cubic V (vanadium metal) (space group Im-3m), Cl bound to a monovacancy
functional: RPBE on rescaled r2SCAN geometries
remark: not checked against measurements; run without spin, though r2SCAN would give the crystal moments
log10 of the vacancies per host atom needed to trap half of the Cl (100 °C): -33.0
log10 of the vacancies per host atom needed to trap half of the Cl (400 °C): -18.9
log10 of the vacancies per host atom needed to trap half of the Cl (800 °C): -12.4